Calculated properties

* Ge₃O₄(010) surface [Pbam, no. 55], 16.7 Å slab: DFT-LDA ionization potential (IP) 6.0 eV
* LuSeO₃F(010) surface [P2₁/m, no. 11], 3.4 Å slab: GGA-PBEsol ionization potential (IP) 6.5 eV
* KHgTlTe(110) surface [F-43m, no. 216], 11.3 Å slab: r²SCAN (remark: doubtful: the cells may differ in a second way, such as a distortion that only some of them made, so their differences needn't come from the stated change) ionization potential (IP) 4.0 eV
* TeO₃ (tellurium trioxide) [C2/m, no. 12], 2D sheet, 3-layer stack: r2SCAN+D3(BJ) ionization potential (IP) 9.5 eV
* CsGdTe₄(100) surface [P4/nbm, no. 125], 6.8 Å slab: PBEsol+U+SOC ionization potential (IP) 4.6 eV
* In2PAs [Pmc21], (010) surface, 21.9 Å film: LAK ionization potential (IP) 5.2 eV
* Ga₂PAs, (110)-cut slab, about 10 Å thick, with antimony in place of the outermost arsenic: HISS ionization potential (IP) 5.2 eV
* SrAgBi [P4/nmm], (001) surface, 7.5 Å film: r²SCAN ionization potential (IP) 2.4 eV